First-principles data

Calculations on H at the coincidence interface of Ru(0001) with N-terminated TiN(111) (one solute atom per 1.01 nm², matched at 16:13 surface cells, rotated by 13.9°, TiN strained by 0.3% and 0.3%) with r2SCAN (remark: not checked against measurements; an idealized interface, with no sites tried inside the TiN) yield an interstitial-solute segregation energy to the TiN fracture surface from bulk ruthenium (negative for favorable segregation) of -1.56 eV. With r2SCAN, we obtain for C at the Σ13 (31-40)[0001] symmetric tilt grain boundary in hcp Ru (one solute atom per 0.83 nm²) (remark: not checked against measurements; the host has moments that may be an artifact) a free-surface segregation energy, ΔE_seg^FS, relative to interstitial solute in bulk Ru, for the lowest-energy site on either fracture surface (negative = segregation favored) of -1.62 eV. With r2SCAN, we obtain for C at the coincidence interface of Ru(0001) with β-Si3N4(0001) (one solute atom per 1.58 nm², matched at 25:3 surface cells, rotated by 30°, Si3N4 strained by 2.6% and 2.6%) (remark: not checked against measurements; an idealized interface, with no sites tried inside the Si3N4; includes a transfer of charge that parted faces wouldn't have) an interstitial-solute segregation energy to the Si3N4 fracture surface from bulk ruthenium (negative for favorable segregation) of -0.29 eV. Calculations on C at the coincidence interface of Ru(0001) with N-terminated WC-type TaN(0001) (one solute atom per 1.01 nm², matched at 16:13 surface cells, rotated by 13.9°, TaN strained by 2.2% and 2.2%) with r2SCAN (remark: not checked against measurements; an idealized interface, with no sites tried inside the TaN; the fracture surfaces are metastable) yield an interstitial-solute segregation energy to the TaN fracture surface from bulk ruthenium (negative for favorable segregation) of -0.38 eV.